First-principles data

Q: What does a dielectric-dependent hybrid + spin-orbit coupling give for the Pb0.5Sr0.5HfO3/Pb0.5Ba0.5HfO3 heterojunction, coherently strained to (001)-oriented BiIn0.75Lu0.25O3?
A: The valence-band edge of Pb0.5Sr0.5HfO3 above that of Pb0.5Ba0.5HfO3 is 0.295 eV, the calculated band gap Eg of Pb0.5Sr0.5HfO3 is 4.30 eV and the calculated band gap Eg of Pb0.5Ba0.5HfO3 is 4.41 eV.

Task: estimate the r2SCAN+rVV10 result for F-43m TiCoSb(100) on R-3 Ba2BiSbO6(01-12), lattice match 3.
Answer: shortest distance across the interface 1.83 Å

Task: estimate the r2SCAN+rVV10 with HSE06 band edges result for the Pbam PbZrO3(100)/Fddd Sc2Te3(001) heterojunction.
Answer: valence-band edge of PbZrO3 above that of Sc2Te3 -1.47 eV and conduction-band edge of PbZrO3 above that of Sc2Te3 1.74 eV

Task: estimate the r2SCAN+rVV10 with HSE06 band edges result for R-3c Al2O3(01-12) on P63mc BeO(10-10).
Answer: valence-band edge of Al2O3 above that of BeO 0.232 eV and conduction-band edge of Al2O3 above that of BeO -1.17 eV

Task: estimate the r2SCAN+rVV10 result for Pm-3m BaZrO3(110) on Fm-3m HfO2(110), fit 3.
Answer: work per unit area to separate the interface into two free surfaces 2.15 J m⁻², shortest distance across the interface 2.01 Å and interfacial dipole shift 0.0756 eV

Task: estimate the r2SCAN+rVV10 with HSE06 band edges result for P-3m1 Pr2O3(01-11) contacted by P63/mmc Tm(10-10) (remark: this method failed a lab check: a barrier's change between two metals on one substrate; 4f levels left out).
Answer: barrier height ΦBn 0.990 eV and barrier height ΦBp 4.21 eV

Q: What does r2SCAN+rVV10 give for Pm-3m NbIr3(111) on P63/mmc Nb2AlC(0001)?
A: The work per unit area to separate the interface into two free surfaces is 5.78 J m⁻², the shortest distance across the interface is 2.54 Å and the V_CPD is 0.596 eV.

Task: estimate the r2SCAN+rVV10 result for Fm-3m VN(100) on Pnma YAlO3(100) (remark: this method failed a lab check: work of separation).
Answer: work per unit area to separate the interface into two free surfaces 1.55 J m⁻²

Task: estimate the r2SCAN+rVV10 with HSE06 band edges result for the 2D heterostructure HfS2/WS2.
Answer: conduction-band edge of HfS2 above that of WS2 -1.06 eV

Q: What does r2SCAN+rVV10 with HSE06 band edges give for an Ag(111) contact to monolayer ZrNCl (remark: this method failed a lab check: a barrier's change between two contacts, against spectra)?
A: The barrier height ΦBn is 0.156 eV and the barrier height ΦBp is 2.73 eV.

Task: estimate the r2SCAN+rVV10 with HSE06 band edges result for C2/m BiSe2(100) contacted by Fm-3m TiN(100) (remark: this method failed a lab check: a barrier's change between two metals on one substrate).
Answer: barrier height ΦBp 0.565 eV

Q: What does DFT-r2SCAN give for rhombohedral Sc2O3 [R-3c]?
A: The r²SCAN adhesion energy per unit area on silver (001) is 0.67 J m⁻², the r2SCAN interface energy with Ag(001) is 2.01 J m⁻² and the r2SCAN wetting ratio with Ag(001) is 0.33.

Q: What does r2SCAN+rVV10 give for Cmcm NiB(010) on Pbcm CaNb2O4(100)?
A: The shortest distance across the interface is 2.38 Å and the interfacial dipole shift is 1.49 eV.

Task: estimate the r2SCAN+rVV10 result for Cmcm HfSi2(021) on Fm-3m PbS(111), lattice match 2 (remark: this method failed a lab check: work of separation).
Answer: work per unit area to separate the interface into two free surfaces 0.442 J m⁻²

Task: estimate the r2SCAN+rVV10 result for Sb(0001) on N-ended Ta2N(−12−11) (ε-Fe2N structure).
Answer: reversible work per unit area to separate the interface into two free surfaces 1.18 J m⁻², equilibrium contact angle 0 deg and interfacial separation 1.69 Å

Q: What does r2SCAN+rVV10 with HSE06 band edges give for the P-3m1 SnS2(0001)/P21/c Ba3P14(10-1) heterojunction?
A: The valence-band edge of SnS2 above that of Ba3P14 is -1.02 eV and the conduction-band edge of SnS2 above that of Ba3P14 is -1.17 eV.

Q: What does r2SCAN+rVV10 give for Fm-3m CaS(100) on I4/mcm SrS2(112)?
A: The work per unit area to separate the interface into two free surfaces is 0.544 J m⁻², the shortest distance across the interface is 2.83 Å and the interfacial dipole shift is -0.267 eV.

Q: What does DFT-r2SCAN give for an Y/AlAs(001) Schottky contact?
A: The areal energy density of the interface is -2.19 J m⁻².

Task: estimate the r2SCAN+rVV10 with HSE06 band edges result for I4/mmm Ca4Bi2O(001) contacted by P4/mmm TiAlN2(001) [rock salt (100)] (remark: this method failed a lab check: a barrier's change between two metals on one substrate).
Answer: barrier height ΦBn -0.0308 eV and barrier height ΦBp 0.954 eV

Q: What does r2SCAN+rVV10 with HSE06 band edges give for the Fm-3m CdO(100)/P42/mnm SnO2(100) heterojunction, lattice match 2?
A: The valence-band edge of CdO above that of SnO2 is 1.43 eV and the conduction-band edge of CdO above that of SnO2 is -0.546 eV.

Q: What does r2SCAN+rVV10 give for P-6m2 WN(10-10) on P42/mnm TiO2(100)?
A: The shortest distance across the interface is 2.06 Å and the interfacial dipole shift is -0.324 eV.

Task: estimate the a dielectric-dependent hybrid + spin-orbit coupling result for the β-In0.5Al0.5GaO3/β-AlGa0.5In0.5O3 heterojunction, coherently strained to (010)-oriented β-Al0.75In0.5Ga0.75O3.
Answer: conduction-band edge of β-AlGa0.5In0.5O3 above that of β-In0.5Al0.5GaO3 0.160 eV, calculated band gap Eg of β-In0.5Al0.5GaO3 4.69 eV and calculated band gap Eg of β-AlGa0.5In0.5O3 5.10 eV

Q: What does r2SCAN+rVV10 with HSE06 band edges give for the Fm-3m Na2O(111)/I4/mmm Na2HgO2(001) heterojunction?
A: The valence-band edge of Na2O above that of Na2HgO2 is 0.188 eV and the conduction-band edge of Na2O above that of Na2HgO2 is 0.989 eV.

Task: estimate the r2SCAN+rVV10 with HSE06 band edges result for the Pm-3m RbCaF3(100)/P63/mmc GaSe(0001) heterojunction.
Answer: valence-band edge of RbCaF3 above that of GaSe -2.92 eV and conduction-band edge of RbCaF3 above that of GaSe 4.00 eV